DFT results

Ca4Pt in Pm-3m was studied in r2SCAN meta-GGA, where its mean atoms-in-molecules (AIM) basin volume for Ca equals 29.1 Å^3 and its mean atoms-in-molecules (AIM) basin volume for Pt equals 64.5 Å^3. Rb2KInBr4 in P2/m was studied in r2SCAN+rVV10, where its heat of formation equals -1.65 eV/atom. Within r2SCAN meta-GGA, Na5Co2S5 in I4mm is found to have a largest sphere-integrated spin magnetic moment of 2.19 Bohr magnetons, an average spin splitting in the highest 1 eV of occupied states of 0.013 eV, an average spin splitting within 1 eV above the conduction band minimum of 0.002 eV and a total energy of the lowest non-AM ordering minus that of the lowest AM ordering of 1.5 meV per magnetic atom. NaP2 in C2/m was studied in r2SCAN meta-GGA, where its non-SOC r2SCAN band gap equals 1.03 eV. Within r2SCAN meta-GGA, CdCN2 in R-3m is found to have a Vzz at the Cd nucleus of 4.16 ×10²¹ V/m², a cadmium electric field gradient (EFG) asymmetry parameter of 0.00, a Vzz at the C nucleus of -4.15 ×10²¹ V/m², a carbon electric field gradient (EFG) asymmetry parameter of 0.00, a Vzz at the N nucleus of 1.31 ×10²¹ V/m² and a nitrogen electric field gradient (EFG) asymmetry parameter of 0.00. Within HSE06 hybrid DFT, C4H10N4O2 in P-1 is found to have a theoretical smallest valence-to-conduction band separation at the same k-point of 6.58 eV and a theoretical band gap in the presence of spin-orbit coupling of 6.38 eV. NiCr2O6 in P-1 was studied in r2SCAN+U, where its shortest Cr–O bond length equals 1.56 Å and its shortest Ni–O bond length equals 1.96 Å. Within r2SCAN meta-GGA, RbCuUS3 in Cmcm is found to have a U atomic magnetic moment μ(U) of 1.91 Bohr magnetons.